Q: What does DFT (r2SCAN) give for rhombohedral ReKBr₆ in #148 (-1% equibiaxial strain in (0001))?
A: The lattice parameter a is 6.916 Å, the c-axis lattice parameter is 19.10 Å, the mass density is 4.438 g cm⁻³, the average nearest-neighbor distance is 2.589 Å, the shortest Br–X distance (X in the first shell) is 2.483 Å and the maximum first-shell Br–neighbour separation r_max is 2.483 Å.

Q: What does DFT (PBEsol) give for trigonal PtFeBaO₆ in #163 (same cell size and shape as BaRuPtO₆)?
A: The net magnetic moment μ is 0.2 μB per atom.

Q: What does DFT (r2SCAN) give for orthorhombic SnHgAg₂Se₄ in #31 (uniaxially strained by +3% along [010])?
A: The maximum first-shell Ag–neighbour separation r_max is 2.693 Å and the avg. transverse strain εT is -1.103 %.

Task: estimate the DFT (LDA) result for monoclinic SiSe₃ in #11.
Answer: calculated band gap Eg 0.0 eV